According to rev-vdW-DF2, an atomically thin sheet of orthorhombic NbNiTe5 (Cmcm) (thickness of 2 layers) has an electron work function of 4.77 eV.
At the PET-OMat-S (machine-learned potential) level, Cu4Al3 (R3m) shows a C44 of 51.10 GPa, a Poisson's ratio (Hill) of 0.325, a speed of sound (longitudinal, polycrystalline) of 5.426 km/s, a speed of sound (shear waves, polycrystal) of 2.766 km/s and an elastic-constant Debye temperature T_D of 387.6 K.